| crystal | space group | method | imaginary part of the interband dielectric function averaged over 800–2500 nm | ⟨σ_abs⟩/V over the 700–1350 nm band for a small sphere in H₂O [μm² per μm³] | ⟨σ_abs⟩/V over the 400–700 nm band for a small sphere in H₂O [μm² per μm³] |
|---|---|---|---|---|---|
| Ti5Al3N | P63/mcm, hexagonal | r2SCAN | 36.6 | 4.4 | 18.0 |
| Sc4Zn3Ga | Im-3m | r2SCAN | 10.5 | 4.3 | 15.6 |
| Er3Co2Ge4 | C2/m, monoclinic | r2SCAN | 32.9 | 6.1 | 14.4 |
| PrPd2O4 | I41/a | r2SCAN | 4.14 | 13.9 | 4.9 |
| MgPdAu4 | C2/m, monoclinic | r2SCAN | 24.9 | 4.3 | 24.1 |
| keithconnite (Pd20Te7) | - | r2SCAN | 40.3 | 5.4 | 17.7 |
| lacunar spinel GaTa4Se8 | - | r2SCAN | 3.78 | 2.8 | 8.3 |
| Ca3Ni4As4 | Immm | r2SCAN | 17.4 | 8.2 | 14.2 |
| YNi3ZnAl | P2/m, monoclinic | r2SCAN | 33.3 | 5.4 | 22.8 |
| ZrTi2N | P63/mmc, hexagonal | r2SCAN | 37.8 | 5.06 | 12.7 |
| Zr3Te | I-4, tetragonal | r2SCAN | 40.2 | 4.4 | 15.7 |
| Mn3Pd7 | Cmmm, orthorhombic | r2SCAN+rVV10 | 41.8 | 4.8 | 13.6 |